DFT-r2SCAN run on titanium (Ti) (P63/mmc, No. 194), Zr on Ti's site at the top of the slip by 1/3[-12-10] on (10-10) (remark: this method probably overstates the magnetism) finished: magnetic moment of Zr (on the site nearest the fault plane) = 0.02 μB, magnetic moment of Zr (far from the fault) = 0.00 μB
HSE06 on r2SCAN geometries run on amorphous In-Ga-Zn oxide (In:Ga:Zn = 2:3:1), Ga atom (bonded to 4 O; 3.82 Å from the defect) at interstitial H (charge -1; as H on metal; nearest metals Zn at 1.6 Å, Zn at 1.8 Å, In at 2.6 Å, Ga at 3.1 Å and Ga at 3.4 Å) (remark: such values missed their lab check; a learned potential made the glass; usually not the lowest form at this charge; includes a lasting rearrangement of the glass) finished: quadrupole coupling C_Q of ⁷¹Ga = -8.3 MHz
DD-PBE0 on HSE06 geometries run on zirconium silicate (ZrSiO4) (I41/amd, No. 141), F-N pair (F(O)–N(O)), charge -1, spin 1/2, about Cs symmetry, nucleus: O with 1 Si at 1.61 Å and 2 Zr at 2.15 to 2.18 Å, 2.15 Å from the atom with the most spin (remark: this charge is never the stable one; the sign means little, as η is near 1) finished: quadrupole coupling eQVzz/h of ¹⁷O = -2.83 MHz
DFT-PBEsol run on In GB diffusion in fcc Cu (along the Σ3(111)[1-10] STGB) (remark: the same calculation in r2SCAN missed its lab check) finished: energy of the substitutional In above the most stable state of In there = 0.00 eV, energy of the pair of substitutional In and a vacancy on Cu sites above the most stable state of In there = 0.95 eV
r2SCAN on r2SCAN+rVV10 geometries run on F/a-SiO2 at 4.1 F atoms nm⁻², intact adsorbed Hf(OMe)4, coverage = 0.69/nm2 (remark: one small patch, and a learned potential made the glass; the surface is metastable, as it has a lower form; at best metastable, as a reacted form is lower) finished: shift of the vacuum level by the adsorbate (relative to the adsorbate-free surface) = -1.05 eV
rev-vdW-DF2 run on bare Ir(111), ordered monolayer of the phosphonic acid C11H25O3P (R-PO(OH)2 → RPO3H* + ½ H2, R = undecyl), 5.24 molecules per nm², 1 per cell (remark: this kind of calculation missed its lab check) finished: monolayer thickness (from the uncoated surface's top atom to the molecules', not counting H) = 15.8 Å
HSE06 on r2SCAN geometries run on In-Ga-Zn oxide (amorphous, 4:1:1 metal atomic ratio), In atom (bonded to 6 O; 3.40 Å from the defect) at interstitial H (charge -1; as a hydroxyl; nearest metals Zn at 2.3 Å, In at 2.6 Å, In at 2.6 Å, Zn at 2.9 Å and In at 3.0 Å) (remark: such values missed their lab check, which had only other elements; a learned potential made the glass; it may ionize in a larger cell; metals trap two of the electrons, and in HSE06 such forms are almost never as stable as charge +1) finished: quadrupole coupling C_Q of ¹¹⁵In = -197 MHz
binary-encounter-Bethe (BEB) theory on G0W0 levels//ωB97X-D3(BJ) run on gaseous GeS2, name: germanium disulfide (remark: not checked against measurements) finished: electron-impact ionization rate coefficient (Maxwellian electrons, kT = 2 eV) = 4.4e-16 m³/s, electron-impact ionization rate coefficient (Maxwellian electrons, kT = 3 eV) = 3.4e-15 m³/s, electron-impact ionization rate coefficient (Maxwellian electrons, kT = 5 eV) = 2.1e-14 m³/s, electron-impact ionization rate coefficient (Maxwellian electrons, kT = 10 eV) = 9.4e-14 m³/s